RbBaSb (P63/mmc) by DFT-r2SCAN => shear modulus (Hill average) 9.17 GPa, Young's modulus (Hill average) 24.08 GPa, elastic constant C11 41.55 GPa, elastic constant C12 32.50 GPa, elastic constant C13 5.26 GPa
Rb2LiSb (#63) by SevenNet-0+D3(BJ) (machine-learned potential) => formation energy -0.44 eV/atom
PtPdNi2Si2 (#99), ε_[001] = +0.8%, uniaxial by DFT-r2SCAN => resistivity times mean free path, ρλ (along c) 34.33 10⁻¹⁶ Ω m², energy relative to the unstrained cell 0.698 meV/atom, uniaxial stress, positive in tension 2.109 GPa
MgPtPdAu (#47) by DFT-r2SCAN => density of states within about 0.2 eV of the Fermi level 0.528 states/eV per atom, mean Fermi velocity 5.405 10⁵ m/s, Drude plasma energy (mean over directions) 6.122 eV, resistivity times mean free path, ρλ (mean over directions) 10.02 10⁻¹⁶ Ω m²